- zinc-blende Ge$_{0.5}$Si$_{0.5}$, substitutional Mn on the Ge site (Mn$_\text{Ge}$), ordered structure, neutral charge state, 3 unpaired electrons: r²SCAN + T-matrix (remark: not checked against measurements; leaves out scattering by the defect's spin or reorientation; rough, as its electronic state depends on the k-points; the real, disordered material conducts heat much less well) frequency of resonant phonon scattering 1.6 THz
- the reaction (CH3)3CN* + O* → CH3C(CH2)(CH3)N* + OH* on Mo(110): harmonic transition-state theory on r²SCAN+rVV10//rev-vdW-DF2 (remark: the same calculation in rev-vdW-DF2 missed its lab check on barriers) base-10 logarithm of the per-site forward rate constant in s⁻¹ at 200 °C and unit coverages -3.9, base-10 logarithm of the per-site forward rate constant in s⁻¹ at 300 °C and unit coverages -1.1, base-10 logarithm of the per-site forward rate constant in s⁻¹ at 400 °C and unit coverages 0.8, log10 of the reverse reaction rate per site in s⁻¹ at unit coverages and 300 °C 6.6